DFT results

Ni interstitial in a-SiO2, defect charge +1, ensemble average over cells by HSE06 on r2SCAN geometries (remark: the same calculation in r2SCAN missed its lab check; a learned potential made the glass) -> barrier to migrate 10 Å from its lowest site 0.73 eV
additional Mg atom in F-doped silica glass (SiOF) with 7% F, defect charge +2, ensemble average over cells by r2SCAN (remark: not checked against measurements; the glass is a bond-switching model) -> barrier to migrate 10 Å from its lowest site 1.23 eV
an extra K atom in amorphous ZrO2, charge +1, mean over cells by HSE06 on r2SCAN geometries (remark: not checked against measurements; a learned potential made the glass; a lower path may be missing) -> barrier to migrate 10 Å from its lowest site 3.63 eV
single Cu interstitial in amorphous sp² BN, defect charge +1, ensemble average over cells by r2SCAN+rVV10 on r2SCAN geometries (remark: not checked against measurements; the glass is a bond-switching model; the guest binds to a flaw of the glass in some cells; may be too low, as a lower state was found) -> barrier to migrate 10 Å from its lowest site 1.99 eV
one excess Mg atom in organosilicate low-k dielectric (SiCOH) with 1/4 of bridges as CH2, defect charge 0, ensemble average over cells by DD-PBE0 on r2SCAN geometries (remark: not checked against measurements; the glass is a bond-switching model; a lower path may be missing) -> barrier to migrate 10 Å from its lowest site 2.45 eV
an extra In atom in organosilicate glass (SiCOH) with one methyl group to three Si, charge +1, mean over cells by PBEsol on r2SCAN geometries (remark: not checked against measurements; the glass is a bond-switching model) -> barrier to migrate 10 Å from its lowest site 0.50 eV
Cu interstitial in a-Al2SiO5, defect charge +1, ensemble average over cells by r2SCAN (remark: not checked against measurements; a learned potential made the glass) -> barrier to migrate 10 Å from its lowest site 1.40 eV
Al atom inserted into amorphous SiOCN containing 11% H, defect charge 0, ensemble average over cells by HSE06 on r2SCAN geometries (remark: not checked against measurements; the glass is a bond-switching model; a lower path may be missing) -> barrier to migrate 10 Å from its lowest site 2.92 eV
Li interstitial in a-Al3O3N, defect charge +1, ensemble average over cells by DD-PBE0 on r2SCAN geometries (remark: not checked against measurements; a learned potential made the glass) -> barrier to migrate 10 Å from its lowest site 2.03 eV
Ba_i in CDO (SiCOH), CH3/Si = 2/3, defect charge +2, ensemble average over cells by PBEsol on r2SCAN geometries (remark: not checked against measurements; the glass is a bond-switching model; a saddle is unconfirmed) -> barrier to migrate 10 Å from its lowest site 1.71 eV
atomic Na incorporated interstitially in a-C:H ([H] = 36 at.%), defect charge +1, ensemble average over cells by PBEsol on r2SCAN geometries (remark: not checked against measurements; the glass is a bond-switching model) -> barrier to migrate 10 Å from its lowest site 0.83 eV
Cu interstitial in a-WO3, defect charge +2, ensemble average over cells by PBEsol on r2SCAN geometries (remark: not checked against measurements; a learned potential made the glass; a lower path may be missing) -> barrier to migrate 10 Å from its lowest site 1.75 eV
an extra Li atom in amorphous Al2O3, charge +1, mean over cells by DD-PBE0 on r2SCAN geometries (remark: not checked against measurements; a learned potential made the glass) -> barrier to migrate 10 Å from its lowest site 1.93 eV
Na interstitial in a-MgAl2O4, defect charge +1, ensemble average over cells by PBEsol on r2SCAN geometries (remark: not checked against measurements; a learned potential made the glass) -> barrier to migrate 10 Å from its lowest site 2.39 eV
one excess Sr atom in organosilicate low-k dielectric (SiCOH) with 1/4 of bridges as CH2, defect charge +2, ensemble average over cells by PBEsol on r2SCAN geometries (remark: not checked against measurements; the glass is a bond-switching model) -> barrier to migrate 10 Å from its lowest site 1.47 eV
Pb interstitial in a-InGaZnO4, defect charge +2, ensemble average over cells by r2SCAN (remark: not checked against measurements; a learned potential made the glass; a lower path may be missing) -> barrier to migrate 10 Å from its lowest site 2.91 eV
Na interstitial in a-CaMgSi2O6, defect charge 0, ensemble average over cells by PBEsol on r2SCAN geometries (remark: not checked against measurements; a learned potential made the glass; charge or spin leaves the guest in some cells) -> barrier to migrate 10 Å from its lowest site 2.02 eV
Be interstitial in a-Si3N4, defect charge 0, ensemble average over cells by r2SCAN (remark: not checked against measurements; a learned potential made the glass; the guest binds to a flaw of the glass in some cells; a lower path may be missing) -> barrier to migrate 10 Å from its lowest site 3.20 eV
Co_i in CDO (SiCOH), CH3/Si = 2/3, defect charge 0, ensemble average over cells by HSE06 on r2SCAN geometries (remark: not checked against measurements; the glass is a bond-switching model; charge or spin leaves the guest in some cells; an electronic state is unsure; a lower path may be missing; a saddle is unconfirmed) -> barrier to migrate 10 Å from its lowest site 2.25 eV
additional Co atom in F-doped silica glass (SiOF) with 7% F, defect charge +1, ensemble average over cells by r2SCAN (remark: not checked against measurements; the glass is a bond-switching model) -> barrier to migrate 10 Å from its lowest site 0.56 eV
one excess K atom in hydrogenated a-SiN at 20 at.% H, defect charge +1, ensemble average over cells by PBEsol on r2SCAN geometries (remark: not checked against measurements; the glass is a bond-switching model; the guest binds to a flaw of the glass in some cells) -> barrier to migrate 10 Å from its lowest site 1.86 eV
Co interstitial in a-CaMgSi2O6, defect charge +2, ensemble average over cells by HSE06 on r2SCAN geometries (remark: not checked against measurements; a learned potential made the glass) -> barrier to migrate 10 Å from its lowest site 2.25 eV
one extra Cu atom in amorphous SiC:H containing 42% H, defect charge +1, ensemble average over cells by PBEsol on r2SCAN geometries (remark: not checked against measurements; the glass is a bond-switching model) -> barrier to migrate 10 Å from its lowest site 1.69 eV
Li interstitial in a-La2O3, defect charge +1, ensemble average over cells by r2SCAN+rVV10 on r2SCAN geometries (remark: not checked against measurements; a learned potential made the glass) -> barrier to migrate 10 Å from its lowest site 1.76 eV
K interstitial in a-TiSi2O6, defect charge +1, ensemble average over cells by DD-PBE0 on r2SCAN geometries (remark: not checked against measurements; a learned potential made the glass) -> barrier to migrate 10 Å from its lowest site 1.39 eV
Al interstitial in a-Sc2O3, defect charge +3, ensemble average over cells by PBEsol on r2SCAN geometries (remark: not checked against measurements; a learned potential made the glass; a lower path may be missing) -> barrier to migrate 10 Å from its lowest site 3.56 eV
an extra La atom in hydrogenated amorphous silicon carbonitride (SiCN:H) with 39% H, charge +1, mean over cells by DD-PBE0 on r2SCAN geometries (remark: not checked against measurements; the glass is a bond-switching model; a lower path may be missing) -> barrier to migrate 10 Å from its lowest site 4.26 eV
Cu interstitial in a-Y2O3, defect charge 0, ensemble average over cells by r2SCAN+rVV10 on r2SCAN geometries (remark: not checked against measurements; a learned potential made the glass; charge or spin leaves the guest in some cells) -> barrier to migrate 10 Å from its lowest site 2.68 eV
Li atom inserted into amorphous SiOCN containing 11% H, defect charge 0, ensemble average over cells by DD-PBE0 on r2SCAN geometries (remark: not checked against measurements; the glass is a bond-switching model; charge or spin leaves the guest in some cells) -> barrier to migrate 10 Å from its lowest site 1.32 eV
Rh interstitial in a-Si3N4, defect charge +1, ensemble average over cells by r2SCAN (remark: not checked against measurements; a learned potential made the glass; the guest binds to a flaw of the glass in some cells; a lower path may be missing) -> barrier to migrate 10 Å from its lowest site 3.76 eV
Mo interstitial in a-Si4O5N2, defect charge +1, ensemble average over cells by PBEsol on r2SCAN geometries (remark: not checked against measurements; a learned potential made the glass; a saddle is unconfirmed; an electronic state is unsure) -> barrier to migrate 10 Å from its lowest site 2.33 eV
densified glassy SiO2 with a single Na interstitial, defect charge +1, ensemble average over cells by HSE06 on r2SCAN geometries (remark: not checked against measurements; the glass is a bond-switching model) -> barrier to migrate 10 Å from its lowest site 0.93 eV